- Ti₂AlRh (P4/mmm, No. 123): HSE06 electronic density of states near the Fermi level (within about 0.2 eV) 0.750 states/eV per atom, Fermi-surface average of vF 4.225 10⁵ m/s, elastic tensor component C11 161.3 GPa, elastic tensor component C12 163.7 GPa, elastic tensor component C13 145.7 GPa, elastic tensor component C33 229.7 GPa
- Cu₂In (Cmcm, No. 63), +0.5% biaxial strain in the (001) plane: PBEsol+D3(BJ) electronic density of states near the Fermi level (within about 0.2 eV) 0.273 states/eV per atom, energy relative to the unstrained structure 0.282 meV atom⁻¹, mean in-plane normal stress in the tension-positive convention 0.694 GPa
- WMoPt₂ (Pmmm, No. 47): LAK electronic density of states near the Fermi level (within about 0.2 eV) 0.769 states/eV per atom, Fermi-surface average of vF 3.743 10⁵ m/s
- MoPt₂Au₂ (P3̄m1, No. 164), -1% uniaxial strain along [1-100]: PBEsol electronic density of states near the Fermi level (within about 0.2 eV) 0.859 states/eV per atom, energy relative to the unstrained structure 0.886 meV atom⁻¹, uniaxial stress (tension positive) -1.387 GPa
- ScAgGa (P6̄m2, No. 187), +1.5% uniaxial strain along [1-100], other dimensions held: HISS electronic density of states near the Fermi level (within about 0.2 eV) 0.412 states/eV per atom, Fermi-surface average of vF 6.354 10⁵ m/s, energy relative to the unstrained structure 2.601 meV atom⁻¹, uniaxial stress (tension positive) 2.773 GPa
- MgMoRh2 (P4/mmm): r²SCAN electronic density of states near the Fermi level (within about 0.2 eV) 0.668 states/eV per atom, G_VRH 96.90 GPa, isotropic Young's modulus in the Voigt–Reuss–Hill (VRH) scheme 246.1 GPa, elastic tensor component C11 351.7 GPa, elastic tensor component C12 88.17 GPa, elastic tensor component C13 132.4 GPa
- BaAg₃Si (R3m, No. 160): r²SCAN electronic density of states near the Fermi level (within about 0.2 eV) 0.336 states/eV per atom
- Ge2Sn5Si (Cmm2), +1.5% biaxial strain in the (001) plane: HSE06 electronic density of states near the Fermi level (within about 0.2 eV) 0.042 states/eV per atom, energy relative to the unstrained structure 3.833 meV atom⁻¹, mean in-plane normal stress in the tension-positive convention 1.288 GPa
- Hf₃Se₂ (I4/mmm, No. 139): BEEF-vdW electronic density of states near the Fermi level (within about 0.2 eV) 0.314 states/eV per atom
- Sc₅Co₄Ni (P4/mmm, No. 123): PBEsol+SOC electronic density of states near the Fermi level (within about 0.2 eV) 0.533 states/eV per atom, largest single-site spin moment (m_max) 0.556 μB, largest orbital moment magnitude on any atom 0.028 μB
- tetragonal GeP (I4mm): LDA electronic density of states near the Fermi level (within about 0.2 eV) 0.198 states/eV per atom, Fermi-surface average of vF 15.16 10⁵ m/s, intraband plasma frequency ωp (isotropic average) 8.278 eV, intraband plasma frequency ωp (E ∥ ab) 9.859 eV, bare c-axis plasma frequency ωp,c 3.344 eV, direction-averaged resistivity scaling figure of merit (ρ0λ) 10.90 10⁻¹⁶ Ω m²
- TiNb₂Mn₃ (P4/mmm, No. 123): AM05 electronic density of states near the Fermi level (within about 0.2 eV) 0.698 states/eV per atom, spin polarization P close to the Fermi level -19.41 %, largest single-site spin moment (m_max) 0.246 μB
- Sn₂Se₃ (tin sesquiselenide) (R3̄m, No. 166): SCAN+rVV10 electronic density of states near the Fermi level (within about 0.2 eV) 0.362 states/eV per atom
- Ti₂MoPd (Fm3̄m, No. 225): HSE06 electronic density of states near the Fermi level (within about 0.2 eV) 0.368 states/eV per atom, Fermi-surface average of vF 4.103 10⁵ m/s
- BaPdSb₂ (Cmcm, No. 63): vdW-DF-cx (remark: doubtful) electronic density of states near the Fermi level (within about 0.2 eV) 0.313 states/eV per atom
- infinite-layer SrCuO₂, -0.8% biaxial strain in the (001) plane: LDA electronic density of states near the Fermi level (within about 0.2 eV) 0.166 states/eV per atom, Fermi-surface average of vF 7.074 10⁵ m/s, energy relative to the unstrained structure 2.086 meV atom⁻¹, mean in-plane normal stress in the tension-positive convention -3.396 GPa